r2SCAN on HSE06 geometries gives a F-on-O substitution next to a Ca-on-Al substitution in alpha-alumina (charge +2, spin 1, about C1 symmetry, nucleus: Al with 6 O at 1.80 to 2.13 Å, 6.47 Å from the atom with the most spin) (remark: the isotropic part lacks core polarization) an isotropic component of the aluminum-27 hyperfine interaction of -9.43 MHz and an axial part b of the aluminum-27 hyperfine interaction (A∥ = A_iso + 2b) of 0.18 MHz.
DD-PBE0 on HSE06 geometries gives a Co-on-Al substitution in AlN (aluminum nitride) (charge +1, spin 5/2, about C3v symmetry, nucleus: Al with 4 N at 1.88 to 1.92 Å, 3.1 Å from the atom with the most spin, mean of 3 alike) (remark: the isotropic part lacks core polarization) an isotropic component of the aluminum-27 hyperfine interaction of -0.39 MHz and an axial part b of the aluminum-27 hyperfine interaction (A∥ = A_iso + 2b) of 0.86 MHz.